Simulation summary

* 4H-carborundum in P6_3mc, Si_i, 4H polytype, charge +4, C3v symmetry: PBEsol at r2SCAN's lattice interatomic distance d_Si–C from the defect Si, averaged over 4 adjacent C atoms 1.830 Å